{"formula": "TaN", "sg": "P-6m2", "case": "free-standing 0.75 nm diameter [2-1-10] nanowire, 12 atoms per repeat, as Ta6N6", "xc": "PBEsol on rescaled r²SCAN geometries", "remark": "functionals differ widely on its moments", "largest atomic moment, m_max [μ_B]": 0.36, "lowest signed atom-resolved magnetic moment (positive along the largest moment) [μ_B]": -0.02, "summed site magnetic moments Σm_i per 12-atom cell [μ_B]": 0.50}
{"formula": "amorphous HfO2 film surface with an areal OH density of 6.7/nm²", "case": "reaction O-H* + HfCp2Me2 → O-Hf(C5H5)2Me* + CH4 (HfCp2Me2 = bis(cyclopentadienyl)dimethylhafnium) at a full inhibitor layer of aniline (bound by aniline + OH* → C6H6N* + H2O; 4.2 per nm²), 1.19 nm² supercell, gas pressure 10 Pa", "xc": "transition-state theory on rev-vdW-DF2//r²SCAN+rVV10", "remark": "not checked against measurements; from a constrained structure, not a true saddle; one patch of a glass that a learned potential made; with estimated vibrations", "log10 of the first-order rate constant for reaction of the adsorbed species, in s⁻¹, at 250 °C": -46.5}
{"formula": "the gas-phase dissociation FSO3H⁻ (in loosely held pieces) → OSFO2⁻ + H", "case": "parent molecule: fluorosulfonic acid", "xc": "ωB97M-V//ωB97X-D3(BJ)", "remark": "not checked against measurements", "fragmentation energy at 0 K [eV]": 1.58}
{"formula": "Hf0.5Zr0.5O2 on Si(001) with an interfacial SiO2 layer", "case": "O atom (bonded to 3 Hf at 2.04 to 2.15 Å; 1.3 Å into the amorphous Hf0.5Zr0.5O2 from the SiO2/Hf0.5Zr0.5O2 interface nearest the channel's lower face) in a stack", "xc": "HSE06 ΔSCF", "remark": "atoms' shifts narrowly missed their lab check; one small model of the interface; includes this model's interface dipole", "O 1s XPS chemical shift referenced to the mean line in the interior of the amorphous SiO2 above the channel [eV]": -1.32}
{"formula": "NiAl", "sg": "Pm-3m", "case": "B migration by the interstitial mechanism", "xc": "PBEsol on rescaled r²SCAN geometries", "remark": "not checked against measurements; one hop wasn't confirmed by a DFT saddle, so a barrier may be higher; a lower path may have been missed", "activation barrier for 3D migration neglecting zero-point vibrational energy [eV]": 0.16, "Em for 3D diffusion (incl. r2SCAN ZPE) [eV]": 0.13}
{"formula": "amorphous SiO2 film surface with an areal OH density of 4.1/nm²", "case": "RuO4 adsorbed on a full inhibitor layer of 2,2,6,6-tetramethyl-3,5-heptanedione (enol) (bound by Hthd + OH* → C11H19O2* + H2O; 1.4 per nm²), less one molecule per cell,, 1.45 nm² supercell, gas pressure 10 Pa", "xc": "transition-state theory on rev-vdW-DF2//r²SCAN+rVV10", "remark": "not checked against measurements; one patch of a glass that a learned potential made; the slab has a lower form; with estimated vibrations", "log10(equilibrium coverage) of the molecularly adsorbed species at 250 °C, as a fraction of sites and with reactions neglected": -8.5}
{"formula": "bare Cu(111)", "case": "reaction [C4H9S]* + HfCp2Cl2 → Cl* + [C4H9S]Hf(C5H5)2Cl (HfCp2Cl2 = dichlorobis(cyclopentadienyl)hafnium) at a full inhibitor layer of butanethiol (bound by BuSH → C4H9S* + ½ H2; 6.1 per nm²), less one molecule per cell,, 1.48 nm² cell", "xc": "rev-vdW-DF2//r²SCAN+rVV10", "remark": "not checked against measurements; an inhibitor lifts off the surface, over an unknown barrier; from a constrained structure, not a true saddle", "ΔETS (vs. separated reactants) [eV]": 2.84, "barrier height measured from the adsorbed state [eV]": 3.38}
{"formula": "asymmetric 26.5° grain boundary (7 -12 4)/(-13 -6 2) (Σ19) in L12 Al3Sc", "xc": "r²SCAN", "remark": "a lower structure may exist; may depend on the cell's size", "V_exc per unit area [Å]": 0.49, "nearest-neighbor Al-Al distance (shortest) [Å]": 2.45, "closest Al-Sc approach [Å]": 2.60, "nearest-neighbor Sc-Sc distance (shortest) [Å]": 3.21}
{"formula": "amorphous InGaZnO_x (In/Ga/Zn molar ratio 10/1/1)", "case": "In atom (bonded to 6 O; 3.37 Å from the defect) at an O vacancy holding one H (charge +1; as H on metal; the missing O was bonded to 4 In; nearest metals In at 2.1 Å, In at 2.2 Å, In at 2.3 Å, In at 2.6 Å and In at 3.5 Å)", "xc": "r²SCAN", "remark": "not checked against measurements; a learned potential made the glass; without the cell's charged background, about 0.2 eV higher per unit of positive charge; with the core hole its sign may differ", "In 1s binding energy shift in the initial-state approximation, relative to the In mean in the pristine film [eV]": 0.05, "initial-state contribution to the In 1s binding energy shift, referenced to the same atom with no defect present [eV]": 0.15}
{"formula": "β-ZrF4(100)", "case": "reaction Zr* + F* + Hdmae(g) → Zr(dmae)* + HF(g) (dmae = 2-dimethylaminoethoxide) at a top Zr atom (originally bonded to 6 F), 1.54 nm² cell", "xc": "rev-vdW-DF2//r²SCAN+rVV10", "remark": "not checked against measurements", "energy change on ligand uptake [eV]": -0.95}
{"formula": "Ru (0001), bare", "case": "bis(ethylcyclopentadienyl)ruthenium adsorbed on a full inhibitor layer of methanesulfonic acid (bound by MeSO3H → CH3SO3* + ½ H2; 5.7 per nm²), less one molecule per cell,, lateral cell area: 1.57 nm²", "xc": "r²SCAN+rVV10", "remark": "not checked against measurements", "E_ads of the molecule (negative = bound) [eV]": -0.86}
{"formula": "inverse spinel zinc orthostannate", "sg": "P4122", "case": "B on the Zn site, 4a site, CN = 6 (O), d_avg = 2.13 Å", "xc": "DD-RSH-CAM", "nearest-neighbor B-O distance (charge state +1) [Å]": 1.38, "boron displacement from the lattice site in the +1 charge state [Å]": 0.98}